Simulation summary

We ran r2SCAN+rVV10 on the band of the N-H stretch of hydrogen-bonded NH2 bonded to Hf and Si (the lower in wavenumber of 2 such; one mode per cell) at the reacting site after the step N-HfCl(NH2)2* + NH3 → N-Hf(NH2)3* + HCl (earlier: HfCl4 binds at N-H and loses Cl as HCl, then NH3 replaces the grafted group's Cl with NH2, releasing HCl (twice)) on β-Si3N4(0001) with 6.0 NH2/nm² and 6.0 NH/nm² (cell covering 1.5 square nanometres) (remark: not checked against measurements; the product may have lower forms) and found that its IR band intensity per simulation cell (electric field along the surface normal) is 13 km/mol.
When a substitutional nickel atom (Ni(Hf)) in hafnium metal (Hf) [P63/mmc] is calculated with r2SCAN (remark: not checked against measurements), the heat of solution of Ni from bulk nickel is 0.70 eV.